Calculated properties

formula & symmetry & system & method & remark & energy of substitution [eV] \\
\hline
cubic lead telluride & Fm$\bar{3}$m & Sb dopant on a Te site (Sb$_{Te}$), 1 out of 16 & BLYP & doubtful: it includes the strain energy of another functional's geometry & 1.48 \\
hexagonal NbMoS$_4$ & P$\bar{6}$m2 & W dopant on a Nb site (W$_{Nb}$), 1-in-4 doping, with +3% equibiaxial strain parallel to (0001) & optB88-vdW & doubtful: it includes the strain energy of another functional's geometry & 0.84 \\
orthorhombic LiC & Immm & Na dopant on a Li site (Na$_{Li}$), 1 out of 16 & optB86b-vdW & doubtful: it includes the strain energy of another functional's geometry & 0.78 \\
Cd5Hg2SeTe6 & Imm2 & Sb substituting for Te (site 1 of 3), 1 in 12 & DFT (r2SCAN) & - & 1.57 \\
rutile MnF2 & P42/mnm & Cr substituting for Mn, 1 in 8 & DFT-PBE & - & 0.62 \\
Al4SbAs3 & P-43m & Se substituting for Sb, 1 in 4 & DFT (r2SCAN) & - & -0.38 \\
tetragonal PtPd$_2$NiSi$_2$ & P$\bar{4}$m2 & Ag dopant on a Pt site (Ag$_{Pt}$), 1 out of 4 & DFT-PBEsol & - & 1.75 \\
SnSiO4 & Cmmm & Sb substituting for Sn, 1 in 4 & PBE+D3 & doubtful: it includes the strain energy of another functional's geometry & 2.06 \\
WC-type niobium nitride & P$\bar{6}$m2 & C dopant on a N site (C$_{N}$), 1 out of 18 & DFT-PBE & doubtful: it includes the strain energy of another functional's geometry & 1.70 \\
hexagonal WVO$_4$ & P$\bar{6}$m2 & As dopant on an O site (As$_{O}$) (next to 3 W), 1 out of 16 & DFT (r2SCAN) & doubtful: it includes the strain energy of another functional's geometry & 4.77 \\
anti-Th3P4-type La$_4$Sb$_3$ & - & Bi dopant on a Sb site (Bi$_{Sb}$), 1 out of 12 & DFT (LDA) & doubtful: it includes the strain energy of another functional's geometry & 0.40 \\
β-silicon nitride & - & C dopant on a N site (C$_{N}$) (site 1 of 2), 1 out of 24 & r2SCAN+rVV10 & - & 3.66 \\
trigonal Ti$_3$CN$_2$ & P$\bar{3}$m1 & Se dopant on a N site (Se$_{N}$), 1 out of 8 & WC & doubtful: it includes the strain energy of another functional's geometry & 4.61 \\
orthorhombic GeSi$_2$N$_4$ & Imma & S dopant on a N site (S$_{N}$) (next to 1 Ge and 3 Si), 1 out of 16 & PBE+D3 & doubtful: it includes the strain energy of another functional's geometry & 3.35 \\
trigonal Ga$_3$AsSb$_2$ & P3m1 & Se dopant on a Sb site (Se$_{Sb}$) (site 2 of 2), 1 out of 8 & PET-MAD-S 1.6 (machine-learned potential) & - & -0.31 \\
monoclinic MgZnO$_2$ & Cm & In dopant on a Zn site (In$_{Zn}$), biaxially strained by -1.5% in the (10$\bar{1}$0) plane ({211} in cubic notation), substituted fraction 1/9 & SevenNet-l3i5 (machine-learned potential) & - & 0.82 \\
cubic Mg$_3$ZnO$_4$ & Pm$\bar{3}$m & Al dopant on a Zn site (Al$_{Zn}$), 1 out of 8 & r2SCAN+rVV10 & - & -1.23 \\
monoclinic Sc$_2$InGaO$_6$ & Cm & Cl dopant on an O site (Cl$_{O}$) (next to 1 Ga), 1 out of 18 & r2SCAN+D3(BJ) & doubtful: this method may have relaxed the cell to another structure than the given one & 3.74 \\
monoclinic HfTiSe$_2$Te$_2$ & P2/m & Br dopant on a Se site (Br$_{Se}$), 1 out of 8 & optB88-vdW & - & -0.46 \\
Mo7W & Im-3m & Ta substituting for W, 1 in 4 & DFT-PBEsol & - & -0.53 \\
tetragonal Cd$_2$SSe & P4/nmm & As dopant on a S site (As$_{S}$), 1 out of 8 & DFT (LDA) & doubtful: it includes the strain energy of another functional's geometry & 1.93 \\
trigonal WNbS$_3$Te & P3m1 & Fe dopant on a Nb site (Fe$_{Nb}$), 1 out of 4 & PBE+D3(BJ) & doubtful & 0.83 \\
tetragonal MgPb$_3$O$_4$ & P4mm & Tl dopant on a Pb site (Tl$_{Pb}$) (site 3 of 3), 1 out of 12 & rev-vdW-DF2 & - & 1.51 \\
monoclinic Zr$_2$Sn$_2$S$_5$Se$_3$ & Cm & Cl dopant on a S site (Cl$_{S}$) (site 2 of 3), 1 out of 10 & optB86b-vdW & doubtful: it includes the strain energy of another functional's geometry & -1.01 \\
Ti2NbMoN4 & P-3m1 & W substituting for Mo, 1 in 4 & DFT-PBE & doubtful: it includes the strain energy of another functional's geometry & 0.27 \\
rhombohedral CdZnTe$_2$ & R3m & Sb dopant on a Zn site (Sb$_{Zn}$), 1 out of 7 & SevenNet-l3i5 (machine-learned potential) & - & 1.32 \\
orthorhombic YSc$_2$AlN$_4$ & Pmmm & O dopant on a N site (O$_{N}$) (next to 2 Al and 4 Sc), 1 out of 16 & SevenNet-0 (machine-learned potential) & - & -3.03 \\
MgZnGeO4 & Imma & Cu substituting for Zn, 1 in 4 & DFT (r2SCAN) & - & 2.11 \\
tetragonal platinum dialuminide & I4/mmm & Pd dopant on a Pt site (Pd$_{Pt}$), 1-in-8 doping, with +1% equibiaxial strain parallel to (001) & DFT-PBEsol & - & 0.80 \\
trigonal Cd$_6$SSe$_5$ & P3m1 & Te dopant on a Se site (Te$_{Se}$) (site 3 of 5), 1 out of 15 & DFT-PBEsol & - & 0.48 \\
orthorhombic WMo$_3$S$_8$ & Pmm2 & Se dopant on a S site (Se$_{S}$) (site 4 of 4), 1 out of 16 & rev-vdW-DF2 & - & 0.55 \\
SnSi2N4 & P21/m & B substituting for Si (site 2 of 2), 1 in 8 & SCAN & doubtful: it includes the strain energy of another functional's geometry & 3.34 \\